{"formula": "the first transition state in the aqueous cleavage of the Si-O bond of SiF3-OSi(OH)3 (a cluster model of SiO2) by HF", "case": "6 further explicit waters, etchant at 1 mol/L, associative path; at this point: Si-F forms and H transfer", "xc": "ωB97M-V/SMD//B3LYP-D4", "Si-O Wiberg bond order (bond to the leaving group)": 0.78, "intrinsic atomic orbital charge on the central Si [e]": 2.10, "intrinsic atomic orbital charge on the leaving O [e]": -1.02, "Si-F Wiberg bond order (forming bond)": 0.12}